{"formula": "clean (111) surface of copper", "case": "surface Cu atom (bonded to 9 Cu, and to O of the adsorbate; 0.1 Å above the adsorbate-free surface's top heavy atom) beside intact adsorbed iPrOH, surface coverage 1.14 nm⁻²", "xc": "r2SCAN on r2SCAN+rVV10 geometries", "ground-state q_Bader(Cu) [e]": 0.15, "QTAIM charge of Cu in the presence of the core hole, including the hole's charge [e]": 0.65}